We ran r²SCAN+rVV10 on monoclinic GdBr₂Cl (C2/m) and found that its largest local moment is 6.95 μB, its saturation magnetic polarisation Js is 0.00 T and its energy of the lowest non-ferromagnetic order relative to the ferromagnetic state is -2 meV per magnetic atom.
When Ti3VMo (C2/m) is calculated with r2SCAN meta-GGA, the largest local moment is 1.37 μB, the saturation magnetic polarisation Js is 0.00 T, the Fermi-level spin polarization magnitude is 0.00 % and the energy of the lowest non-ferromagnetic order relative to the ferromagnetic state is -39 meV per magnetic atom.
When Mg8Mn3O11 (R-3m) is calculated with r2SCAN meta-GGA, the largest local moment is 4.19 μB, the saturation magnetic polarisation Js is 0.00 T and the energy of the lowest non-ferromagnetic order relative to the ferromagnetic state is -68 meV per magnetic atom.
When Sc2Mn3Ir (C2/m) is calculated with r2SCAN meta-GGA (remark: the magnetic order is undecided), the largest local moment is 3.37 μB, the saturation magnetic polarisation Js is 0.28 T, the Fermi-level spin polarization magnitude is 0.00 % and the energy of the lowest non-ferromagnetic order relative to the ferromagnetic state is -215 meV per magnetic atom.
We ran r2SCAN meta-GGA on hexagonal Co₄UB (P6/mmm) and found that its largest local moment is 2.23 μB, its saturation magnetic polarisation Js is 0.22 T and its Fermi-level spin polarization magnitude is 61 %.
We ran r²SCAN+rVV10 on Magnéli phase V₅O₉ and found that its largest local moment is 1.28 μB, its saturation magnetic polarisation Js is 0.59 T and its energy of the lowest non-ferromagnetic order relative to the ferromagnetic state is 18 meV per magnetic atom.
When RuIn31Sb32 (P-43m) is calculated with r²SCAN+rVV10, the largest local moment is 0.49 μB, the saturation magnetic polarisation Js is 0.00 T, the Fermi-level spin polarization magnitude is 0.00 % and the energy of the lowest non-ferromagnetic order relative to the ferromagnetic state is -6 meV per magnetic atom.
We ran r2SCAN meta-GGA on Gd2NiRh (Pmc21) (remark: the magnetic order is undecided) and found that its largest local moment is 7.11 μB, its saturation magnetic polarisation Js is 2.01 T, its Fermi-level spin polarization magnitude is 28 % and its energy of the lowest non-ferromagnetic order relative to the ferromagnetic state is 4 meV per magnetic atom.